Computed values

Compound, Space group, Functional, Result
Tb2O(SeO3)2, P42/ncm, r2SCAN, in-plane electron effective mass m*ab 2.5 m_0; electron effective mass me* along the c direction 0.78 m_0
PbBi4S7, Cm, r²SCAN+rVV10, electron effective mass along the b axis 0.14 m_0; electron effective mass at 5° from the a axis 0.24 m_0; conduction-band effective mass at 5° from the normal to the (001) plane 1.4 m_0
C12H15NO5S, P21, r²SCAN+rVV10, electron effective mass along the b axis 4.3 m_0; electron effective mass along [100] 5.0 m_0
cadmium thorium molybdenum oxide CdThMo3O12, P63/m, r2SCAN, in-plane electron effective mass m*ab 22 m_0; electron effective mass me* along the c direction 2.1 m_0